crystal; space group; case; method; electronic density of states near the Fermi level (within about 0.4 eV) [states/eV per atom]
La3Pd4Zn4 intermetallic; C2/m; Li_Pd (next to 3 La and 6 Zn), substitution level 1/12; BLYP; 0.577
rock-salt scandium monosulfide; -; Hf_Sc, substitution level 1/16; AM05; 0.558